Calculated properties

LaNiC₂ (Amm2) / DFT-PBEsol / electrical resistivity due to phonon scattering at room temperature along the least resistive direction: 62.11 uOhm cm / ratio of the largest to the smallest principal resistivity: 1.37 / electron-phonon resistivity at 77 K in the Ziman approximation: 7.74 uOhm cm / temperature coefficient of the phonon-limited resistivity at room temperature: 0.424 % per K / Drude scattering time τ at room temperature: 6.5 fs / unscreened plasma energy ħω_p calculated with the PBEsol functional: 3.18 eV
BaRuRhB₂ (I4̄m2) / DFT-PBEsol / electrical resistivity due to phonon scattering at room temperature along the least resistive direction: 37.17 uOhm cm / ratio of the largest to the smallest principal resistivity: 10.44 / electron-phonon resistivity at 77 K in the Ziman approximation: 6.86 uOhm cm / temperature coefficient of the phonon-limited resistivity at room temperature: 0.40 % per K / Drude scattering time τ at room temperature: 6.5 fs / unscreened plasma energy ħω_p calculated with the PBEsol functional: 3.76 eV
Ti₄CdInC₂ (P6̄m2) / DFT-PBEsol / electrical resistivity due to phonon scattering at room temperature along the least resistive direction: 11.37 uOhm cm / ratio of the largest to the smallest principal resistivity: 6.08 / electron-phonon resistivity at 77 K in the Ziman approximation: 1.89 uOhm cm / temperature coefficient of the phonon-limited resistivity at room temperature: 0.41 % per K / Drude scattering time τ at room temperature: 21.6 fs / unscreened plasma energy ħω_p calculated with the PBEsol functional: 3.79 eV
beta1-PdZn / DFT-PBEsol / electrical resistivity due to phonon scattering at room temperature along the least resistive direction: 2.54 uOhm cm / ratio of the largest to the smallest principal resistivity: 1.87 / electron-phonon resistivity at 77 K in the Ziman approximation: 0.67 uOhm cm / temperature coefficient of the phonon-limited resistivity at room temperature: 0.35 % per K / Drude scattering time τ at room temperature: 24.9 fs / unscreened plasma energy ħω_p calculated with the PBEsol functional: 7.30 eV
YNi₂Si₂ (I4/mmm) / DFT (r2SCAN) / electrical resistivity due to phonon scattering at room temperature along the least resistive direction: 11.84 uOhm cm / ratio of the largest to the smallest principal resistivity: 1.77 / ρ_ph(77 K) from Ziman's formula with r2SCAN: 2.25 uOhm cm / phonon-limited temperature coefficient of resistivity α (r2SCAN, 300 K): 0.38 % per K / Drude relaxation time at room temperature (r2SCAN): 11.3 fs / r2SCAN plasma frequency: 5.09 eV
CaIr₂Ge₂ (I4/mmm) / DFT-PBEsol / electrical resistivity due to phonon scattering at room temperature along the least resistive direction: 10.92 uOhm cm / ratio of the largest to the smallest principal resistivity: 1.88 / electron-phonon resistivity at 77 K in the Ziman approximation: 2.70 uOhm cm / temperature coefficient of the phonon-limited resistivity at room temperature: 0.36 % per K / Drude scattering time τ at room temperature: 16.8 fs / unscreened plasma energy ħω_p calculated with the PBEsol functional: 4.28 eV
Li₂InSn₄ (P4/mbm) / DFT (r2SCAN) / electrical resistivity due to phonon scattering at room temperature along the least resistive direction: 16.48 uOhm cm / ratio of the largest to the smallest principal resistivity: 1.12 / ρ_ph(77 K) from Ziman's formula with r2SCAN: 3.73 uOhm cm / phonon-limited temperature coefficient of resistivity α (r2SCAN, 300 K): 0.345 % per K / Drude relaxation time at room temperature (r2SCAN): 5.1 fs / r2SCAN plasma frequency: 7.38 eV
YIr2Ge2 (I4/mmm) / DFT-PBEsol / electrical resistivity due to phonon scattering at room temperature along the least resistive direction: 15.50 uOhm cm / ratio of the largest to the smallest principal resistivity: 2.63 / electrical resistivity of a square nanowire 8 nm wide at room temperature: 24.4 uOhm cm
D022 HfGa₃ (I4/mmm) / DFT-PBEsol / electrical resistivity due to phonon scattering at room temperature along the least resistive direction: 11.00 uOhm cm / ratio of the largest to the smallest principal resistivity: 1.10 / electron-phonon resistivity at 77 K in the Ziman approximation: 1.93 uOhm cm / temperature coefficient of the phonon-limited resistivity at room temperature: 0.36 % per K / Drude scattering time τ at room temperature: 14.9 fs / unscreened plasma energy ħω_p calculated with the PBEsol functional: 5.38 eV
LiZnGe (P6̄m2) / DFT (r2SCAN) / electrical resistivity due to phonon scattering at room temperature along the least resistive direction: 13.99 uOhm cm / ratio of the largest to the smallest principal resistivity: 3.76 / ρ_ph(77 K) from Ziman's formula with r2SCAN: 2.84 uOhm cm / phonon-limited temperature coefficient of resistivity α (r2SCAN, 300 K): 0.367 % per K / Drude relaxation time at room temperature (r2SCAN): 16.1 fs / r2SCAN plasma frequency: 4.06 eV
rocksalt YAs (Fm3̄m) / DFT-PBEsol / electrical resistivity due to phonon scattering at room temperature along the least resistive direction: 20.77 uOhm cm / ratio of the largest to the smallest principal resistivity: 1.00 / electron-phonon resistivity at 77 K in the Ziman approximation: 2.60 uOhm cm / temperature coefficient of the phonon-limited resistivity at room temperature: 0.37 % per K / Drude scattering time τ at room temperature: 36.2 fs / unscreened plasma energy ħω_p calculated with the PBEsol functional: 2.55 eV
RbRu2P2 (I4/mmm) / DFT (r2SCAN) / electrical resistivity due to phonon scattering at room temperature along the least resistive direction: 16.38 uOhm cm / ratio of the largest to the smallest principal resistivity: 6.18 / ρ_ph(77 K) from Ziman's formula with r2SCAN: 2.37 uOhm cm / phonon-limited temperature coefficient of resistivity α (r2SCAN, 300 K): 0.406 % per K / Drude relaxation time at room temperature (r2SCAN): 20.0 fs / r2SCAN plasma frequency: 3.28 eV
ZrNbCAs (P3̄m1) / DFT-PBEsol / electrical resistivity due to phonon scattering at room temperature along the least resistive direction: 17.56 uOhm cm / ratio of the largest to the smallest principal resistivity: 1.00 / electron-phonon resistivity at 77 K in the Ziman approximation: 1.59 uOhm cm / temperature coefficient of the phonon-limited resistivity at room temperature: 0.43 % per K / Drude scattering time τ at room temperature: 28.5 fs / unscreened plasma energy ħω_p calculated with the PBEsol functional: 3.12 eV
NaPd2Zn3 (P6/mmm) / DFT-PBEsol / electrical resistivity due to phonon scattering at room temperature along the least resistive direction: 3.56 uOhm cm / ratio of the largest to the smallest principal resistivity: 3.88 / electrical resistivity of a square nanowire 8 nm wide at room temperature: 11.8 uOhm cm
NaSrCu₂P₂ (P3̄m1) / DFT-PBEsol / electrical resistivity due to phonon scattering at room temperature along the least resistive direction: 8.99 uOhm cm / ratio of the largest to the smallest principal resistivity: 244.68 / electron-phonon resistivity at 77 K in the Ziman approximation: 1.62 uOhm cm / temperature coefficient of the phonon-limited resistivity at room temperature: 0.39 % per K / Drude scattering time τ at room temperature: 24.4 fs / unscreened plasma energy ħω_p calculated with the PBEsol functional: 3.86 eV
LaPdSiH (P4/nmm) / DFT (r2SCAN) / electrical resistivity due to phonon scattering at room temperature along the least resistive direction: 27.11 uOhm cm
Mg₃CuAl₃Si₂ (P6̄2m) / DFT-PBEsol / electrical resistivity due to phonon scattering at room temperature along the least resistive direction: 13.53 uOhm cm / ratio of the largest to the smallest principal resistivity: 1.31 / electron-phonon resistivity at 77 K in the Ziman approximation: 1.74 uOhm cm / temperature coefficient of the phonon-limited resistivity at room temperature: 0.39 % per K / Drude scattering time τ at room temperature: 12.3 fs / unscreened plasma energy ħω_p calculated with the PBEsol functional: 4.97 eV
LaAl2Ge2 (P-3m1) / DFT-PBEsol / electrical resistivity due to phonon scattering at room temperature along the least resistive direction: 15.95 uOhm cm / ratio of the largest to the smallest principal resistivity: 5.15 / electrical resistivity of a square nanowire 8 nm wide at room temperature: 27.3 uOhm cm
Li2Pt2B (Pbam) / DFT-PBEsol / electrical resistivity due to phonon scattering at room temperature along the least resistive direction: 10.59 uOhm cm / ratio of the largest to the smallest principal resistivity: 1.37 / electron-phonon resistivity at 77 K in the Ziman approximation: 1.60 uOhm cm / temperature coefficient of the phonon-limited resistivity at room temperature: 0.403 % per K / Drude scattering time τ at room temperature: 20.4 fs / unscreened plasma energy ħω_p calculated with the PBEsol functional: 4.32 eV
Hf₂ReRh (Fm3̄m) / DFT-PBEsol / electrical resistivity due to phonon scattering at room temperature along the least resistive direction: 8.92 uOhm cm / ratio of the largest to the smallest principal resistivity: 1.00 / electron-phonon resistivity at 77 K in the Ziman approximation: 1.32 uOhm cm / temperature coefficient of the phonon-limited resistivity at room temperature: 0.36 % per K / Drude scattering time τ at room temperature: 51.1 fs / unscreened plasma energy ħω_p calculated with the PBEsol functional: 3.28 eV
LiPdH (P4/mmm) / DFT (r2SCAN) / electrical resistivity due to phonon scattering at room temperature along the least resistive direction: 8.31 uOhm cm / ratio of the largest to the smallest principal resistivity: 1.49 / ρ_ph(77 K) from Ziman's formula with r2SCAN: 0.76 uOhm cm / phonon-limited temperature coefficient of resistivity α (r2SCAN, 300 K): 0.504 % per K / Drude relaxation time at room temperature (r2SCAN): 13.3 fs / r2SCAN plasma frequency: 5.87 eV
LaNi₄Ga (P6̄m2) / DFT (r2SCAN) / electrical resistivity due to phonon scattering at room temperature along the least resistive direction: 15.71 uOhm cm
IrCuB (Fdd2) / DFT-PBEsol / electrical resistivity due to phonon scattering at room temperature along the least resistive direction: 36.97 uOhm cm / ratio of the largest to the smallest principal resistivity: 1.67 / electron-phonon resistivity at 77 K in the Ziman approximation: 8.51 uOhm cm / temperature coefficient of the phonon-limited resistivity at room temperature: 0.379 % per K / Drude scattering time τ at room temperature: 19.0 fs / unscreened plasma energy ħω_p calculated with the PBEsol functional: 2.27 eV
Lu2PS (R-3m) / DFT-PBEsol / electrical resistivity due to phonon scattering at room temperature along the least resistive direction: 13.08 uOhm cm / ratio of the largest to the smallest principal resistivity: 1.04 / electron-phonon resistivity at 77 K in the Ziman approximation: 2.08 uOhm cm / temperature coefficient of the phonon-limited resistivity at room temperature: 0.369 % per K / Drude scattering time τ at room temperature: 11.6 fs / unscreened plasma energy ħω_p calculated with the PBEsol functional: 5.63 eV
Nb₂BAs (P6₃/mmc) / DFT-PBEsol / electrical resistivity due to phonon scattering at room temperature along the least resistive direction: 15.54 uOhm cm / ratio of the largest to the smallest principal resistivity: 2.56 / electron-phonon resistivity at 77 K in the Ziman approximation: 2.42 uOhm cm / temperature coefficient of the phonon-limited resistivity at room temperature: 0.43 % per K / Drude scattering time τ at room temperature: 17.1 fs / unscreened plasma energy ħω_p calculated with the PBEsol functional: 3.31 eV
ThAuGe (P3m1) / DFT (r2SCAN) / electrical resistivity due to phonon scattering at room temperature along the least resistive direction: 65.30 uOhm cm / ratio of the largest to the smallest principal resistivity: 1.51 / ρ_ph(77 K) from Ziman's formula with r2SCAN: 18.83 uOhm cm / phonon-limited temperature coefficient of resistivity α (r2SCAN, 300 K): 0.34 % per K / Drude relaxation time at room temperature (r2SCAN): 5.0 fs / r2SCAN plasma frequency: 3.40 eV
LaIr₂Ge₂ (I4/mmm) / DFT (r2SCAN) / electrical resistivity due to phonon scattering at room temperature along the least resistive direction: 9.54 uOhm cm / ratio of the largest to the smallest principal resistivity: 3.47 / ρ_ph(77 K) from Ziman's formula with r2SCAN: 3.20 uOhm cm / phonon-limited temperature coefficient of resistivity α (r2SCAN, 300 K): 0.36 % per K / Drude relaxation time at room temperature (r2SCAN): 15.9 fs / r2SCAN plasma frequency: 4.11 eV
Li2Pt2H3 (Pmmm) / DFT (r2SCAN) / electrical resistivity due to phonon scattering at room temperature along the least resistive direction: 2.13 uOhm cm / ratio of the largest to the smallest principal resistivity: 2.56 / ρ_ph(77 K) from Ziman's formula with r2SCAN: 0.36 uOhm cm / phonon-limited temperature coefficient of resistivity α (r2SCAN, 300 K): 0.527 % per K / Drude relaxation time at room temperature (r2SCAN): 21.6 fs / r2SCAN plasma frequency: 8.08 eV
RbAlSn (P4/nmm) / DFT-PBEsol / electrical resistivity due to phonon scattering at room temperature along the least resistive direction: 38.63 uOhm cm / ratio of the largest to the smallest principal resistivity: 73.18 / electron-phonon resistivity at 77 K in the Ziman approximation: 11.35 uOhm cm / temperature coefficient of the phonon-limited resistivity at room temperature: 0.351 % per K / Drude scattering time τ at room temperature: 11.1 fs / unscreened plasma energy ħω_p calculated with the PBEsol functional: 2.77 eV
Ni2In-type MnNiGa / DFT-PBEsol / electrical resistivity due to phonon scattering at room temperature along the least resistive direction: 9.78 uOhm cm / average transport spin polarization P (phonon scattering only): 61 % / magnitude of the mean spin polarization P of the phonon-limited conductivity: 61 % / maximum spin polarization of the phonon-limited current over all directions: 79 %